DFT results

## IO2F [Cc]
LDA results
remark: doubtful: it includes the strain energy of another functional's geometry
formation energy: -0.86 eV/atom

## WIn$_{2}$SbO$_{8}$ [No. 65]
TPSS results
remark: doubtful: it includes the strain energy of another functional's geometry
formation energy: -1.69 eV/atom